DFT results

CsNpAgS₃ (Cmcm, no. 63) (under biaxial strain of +1.2% in the (001) plane) was studied in DFT-PBEsol, where its net magnetic moment μ equals 0.50 μB per atom.